First-principles data

AlSb in F-43m, cubic, cleavage along the (111) plane, cleavage between adjacent Al and Sb planes spaced 2.67 Å apart
functional: r²SCAN
remark: on a k-mesh that may miss the band edges
calculated band gap at a rigid opening of 1.05 Å: 0.65 eV
calculated band gap at a rigid opening of 1.4 Å: 0.30 eV
calculated band gap at a rigid opening of 1.9 Å: 0.00 eV
calculated band gap at a rigid opening of 2.6 Å: 0.00 eV
calculated band gap at a rigid opening of 3.6 Å: 0.00 eV